Computed values

Calculations on the (001) facet of intermetallic Mg5Rh4Hg2 [I4/mmm, No. 139] with r²SCAN yield a surface energy of 0.48 J/m2.
With r²SCAN, we obtain for the lanthanum palladium selenide LaPd3Se4 [Pm-3n, No. 223] a bulk modulus of 92 GPa.
Calculations on AlPaBr4Cl3F [P1, No. 1] with r²SCAN yield a net magnetic moment of 0.00 μB/atom.
With r2SCAN+rVV10, we obtain for the gadolinium mercury phosphide GdHg8P15 [P1, No. 1] a bulk modulus of 35 GPa.
Calculations on the (100) facet of Sn2GeF6 [P-1, No. 2] with DD-RSH-CAM, as a correction to r2SCAN yield an electron affinity by DD-RSH-CAM of 1.52 eV and an ionisation energy by DD-RSH-CAM at the most stable face of 7.26 eV.
With r2SCAN+rVV10, we obtain for the (01-18) facet of intermetallic Y3MgNi2Bi4 [R3m, No. 160] (treated as non-magnetic) a surface energy of 0.98 J/m2.
Calculations on the (023) facet of W3BC [Cmcm, No. 63] with r²SCAN yield a surface energy of 2.79 J/m2.
With r2SCAN+rVV10, we obtain for NaGaO2 [Fd-3m] a net magnetic moment of 0.00 μB/atom.